PdIr3O8 (Cmmm); r2SCAN; bulk modulus 262 GPa
trigonal yttrium oxyfluoride; r2SCAN; bulk modulus 146 GPa
zinc cobalt sulfide (ZnCo3S4) (I-42m, No. 121); r2SCAN; bulk modulus 74 GPa
B2 Ni1 O6 Zn1 (R-3, No. 148); r2SCAN; bulk modulus 180 GPa
Bi1 Ge1 Te3 (Cmc21, No. 36); r²SCAN+rVV10; bulk modulus 23 GPa
terbium yttrium nitride (Tb2YN) (P-3m1, No. 164); r2SCAN; bulk modulus 65 GPa
beryllium hydride (P42/mnm, No. 136); r2SCAN; bulk modulus 83 GPa
TiW6Re3 (P4/mmm); r2SCAN; bulk modulus 315 GPa